Calculations on Ca_Ba in BaAgO₂ in P4/mmm (25% Ca) with DFT (r2SCAN) yield a density of states within about 0.4 eV of the Fermi energy of 0.167 states/eV per atom. With hybrid DFT (HSE06), we obtain for Co₃Pd₂ in P3m1 (remark: doubtful: the cell isn't fully relaxed) a density of states within about 0.4 eV of the Fermi energy of 0.375 states/eV per atom, a spin polarization near the Fermi level of -39.31 % and a largest atomic spin magnetic moment of 2.360 Bohr magnetons. Calculations on LaLu₃Ni₄Sn₂ in Amm2 with DFT (PBEsol) yield a density of states within about 0.4 eV of the Fermi energy of 0.608 states/eV per atom and an enthalpy of mixing ΔH_mix from the P4/mbm end members La₂Ni₂Sn and Lu₂Ni₂Sn of 15.87 meV/atom. Calculations on Rh₂Al₃ in P3̄m1 with SG4 yield a density of states within about 0.4 eV of the Fermi energy of 0.503 states/eV per atom. Calculations on AuCd-type MoPt with DFT (r2SCAN) yield a density of states within about 0.4 eV of the Fermi energy of 0.622 states/eV per atom. With DFT (r2SCAN), we obtain for Zr_Sc in Sc₂AgSi₂ in P4/mbm (1 in 12) a density of states within about 0.4 eV of the Fermi energy of 0.423 states/eV per atom. With DFT (r2SCAN), we obtain for Hg_Zn (next to 8 Zn) in YScZn₆ in P4/mmm (1 in 24) a density of states within about 0.4 eV of the Fermi energy of 0.284 states/eV per atom. With HSEsol, we obtain for Os_Fe (next to 4 Hf and 4 Zr) in ordered Hf₀.₇₅Zr₀.₂₅Fe in P4/mmm (1 in 16) a density of states within about 0.4 eV of the Fermi energy of 0.140 states/eV per atom. Calculations on neutral v_V (12-fold site) in vanadium (V) in Pm3̄n (32-atom cell) with DFT (r2SCAN) yield a density of states within about 0.4 eV of the Fermi energy of 1.326 states/eV per atom. Calculations on neutral Ni_Zn (site 5 of 5) in Y₂NiZn₇ in P4̄m2 (30-atom cell) with DFT (PBEsol) yield a density of states within about 0.4 eV of the Fermi energy of 0.582 states/eV per atom. Calculations on K_Sr in SrTa₃O₆ in R3m (1 in 5) with hybrid DFT (HSE06) (remark: doubtful: the cell isn't fully relaxed) yield a density of states within about 0.4 eV of the Fermi energy of 0.259 states/eV per atom. Calculations on Ta_Hf in hafnium digermanide (HfGe₂) in C2/c (1 in 10) with HISS yield a density of states within about 0.4 eV of the Fermi energy of 0.273 states/eV per atom. Calculations on neutral V_Ag in Ag₂Zn₅Al in I4/mmm (32-atom cell) with DFT (PBEsol) yield a density of states within about 0.4 eV of the Fermi energy of 0.296 states/eV per atom. Calculations on Mn3Co2Pt3Ni4 in P4mm with PBEsol+SOC yield a density of states within about 0.4 eV of the Fermi energy of 1.268 states/eV per atom, a largest atomic spin magnetic moment of 3.399 Bohr magnetons and a magnitude of the largest atomic orbital magnetic moment of 0.088 Bohr magnetons. With DFT (r2SCAN), we obtain for Mn₁₃Si₃ in Pm3̄m (remark: doubtful) a density of states within about 0.4 eV of the Fermi energy of 0.583 states/eV per atom, a spin polarization near the Fermi level of 96.14 % and a largest atomic spin magnetic moment of 3.634 Bohr magnetons. Calculations on Ca₂ScPt₄Si₃ in C222 with hybrid DFT (HSE06) yield a density of states within about 0.4 eV of the Fermi energy of 0.420 states/eV per atom. Calculations on neutral V_Co in Hf₂CoNiSi₂ in R3m (24-atom cell) with DFT (LDA) yield a density of states within about 0.4 eV of the Fermi energy of 0.796 states/eV per atom, a net spin magnetic moment per cell of 0.001 Bohr magnetons and a largest atomic spin magnetic moment of 0.000 Bohr magnetons. Calculations on Zn_Ni (site 2 of 5) in VNi₁₂Ga₃ in P4/mmm (4.17% Zn) with DFT (r2SCAN) yield a density of states within about 0.4 eV of the Fermi energy of 0.664 states/eV per atom, a spin polarization near the Fermi level of -18.42 %, a net spin magnetic moment per cell of 1.726 Bohr magnetons and a largest atomic spin magnetic moment of 0.161 Bohr magnetons. With r2SCAN+D3(BJ), we obtain for neutral V_P (5-fold site) in Ca₂ScRh₇P₃ in I4̄m2 (26-atom cell) a density of states within about 0.4 eV of the Fermi energy of 0.601 states/eV per atom. With LDA+SOC, we obtain for LiFeSnPbO6 in R3 a density of states within about 0.4 eV of the Fermi energy of 0.385 states/eV per atom, a largest atomic spin magnetic moment of 1.301 Bohr magnetons and a magnitude of the largest atomic orbital magnetic moment of 0.047 Bohr magnetons. Calculations on Zr₄NiGa in I422 with v2-sregTM yield a density of states within about 0.4 eV of the Fermi energy of 1.087 states/eV per atom. Calculations on Cu substituting for Al in NbRu2Al in Fm-3m (1 in 8) with rev-vdW-DF2 yield a density of states within about 0.4 eV of the Fermi energy of 0.396 states/eV per atom. Calculations on Sb_As in LiRaAgAs₂ in I4̄m2 (1 in 10) with r2SCAN+SOC yield a density of states within about 0.4 eV of the Fermi energy of 0.179 states/eV per atom. With hybrid DFT (HSE06), we obtain for a neutral Nb vacancy (site 2 of 5) in TaNb14Mo in P4/mmm (32-atom cell) a density of states within about 0.4 eV of the Fermi energy of 1.035 states/eV per atom. Calculations on neutral V_Al (site 4 of 5) in NiAg₄Al₅ in Pm (40-atom cell) with optB86b-vdW yield a density of states within about 0.4 eV of the Fermi energy of 0.304 states/eV per atom. Calculations on Se_P in ordered Sc₃PTe₁.₅S₀.₅ in P1̄ (1 in 6) with DFT (LDA) yield a density of states within about 0.4 eV of the Fermi energy of 0.490 states/eV per atom. With DFT (PBEsol), we obtain for neutral Nb_Zr (site 2 of 2) in Zr₂Ti₃NbN₆ in P3m1 (48-atom cell) (remark: doubtful: the cells may differ in a second way, such as a distortion that only some of them made, so their differences needn't come from the stated change) a density of states within about 0.4 eV of the Fermi energy of 0.392 states/eV per atom. With DFT (PBEsol), we obtain for IrZnGa₄ in I4/mcm a density of states within about 0.4 eV of the Fermi energy of 0.418 states/eV per atom. With DFT (r2SCAN), we obtain for Ru_W in D019 WIr₃ (1 in 6) a density of states within about 0.4 eV of the Fermi energy of 0.672 states/eV per atom. Calculations on Zn_Ni in CuNiP in F4̄3m (1 in 8) with optB88-vdW yield a density of states within about 0.4 eV of the Fermi energy of 0.559 states/eV per atom. With DFT (r2SCAN), we obtain for Ag_Mg (13-fold site) in Mg₂Hf₂Pt₃ in R3m (1 in 8) (remark: doubtful) a density of states within about 0.4 eV of the Fermi energy of 0.368 states/eV per atom. With vdW-DF-C09, we obtain for Zn substituting for Cd (site 2 of 3) in Cd5HgO6 in C2/m (1 in 15) (remark: doubtful: the average over energy may be far from the value at the Fermi level itself, and can even change the other way) a density of states within about 0.4 eV of the Fermi energy of 0.297 states/eV per atom.